HLE17 gives K₅H₄I (Immm, no. 71) (remark: doubtful) a CBM effective mass of 0.87 m0.

r2SCAN meta-GGA gives SrZrAu₂ (P4/mmm, no. 123) a near-Fermi-level density of states (DOS, window half-width ≈ 0.2 eV) of 0.807 states/eV per atom, an average Fermi velocity of 3.793 10⁵ m/s, a Drude ħω_p (rms average over x, y and z) of 4.176 eV, an ωp (basal plane) of 4.877 eV, an unscreened plasma frequency along c of 2.178 eV and a product of resistivity and electron mean free path, averaged over directions of 14.09 10⁻¹⁶ Ω m².

MACE-MPA-0 (machine-learned potential) predicts that LiScAgGa (I4̄m2, no. 119) has a maximum zone-centre vibrational frequency of the computational cell of 372.6 cm⁻¹.

SevenNet-0 (machine-learned potential) predicts that TaZn₃ (P4/mmm, no. 123) (remark: doubtful: it relaxed to a cell whose proportions differ from the given one's by over 8%) has a ΔEf of -0.1 eV atom⁻¹.

DFT-LDA gives AuAlSe2 (P42/m) a lowest Γ-point phonon frequency excluding acoustic modes (imaginary reported as negative) of 38.90 cm⁻¹.

PET-MAD-S 1.6 (machine-learned potential) gives MgCdTe2 (P-4m2) (at 1.5 GPa) a cell volume per atom of 33 Å^3/atom.

MACE-MPA-0+D3(BJ) (machine-learned potential) gives Cs2LiSb (F-43m) a ΔEf of -0.3 eV atom⁻¹.

r2SCAN meta-GGA gives Ga₂AlP₂As (Cm, no. 8) (+0.8% [100] uniaxial strain) a cell volume per atom of 21 Å^3/atom.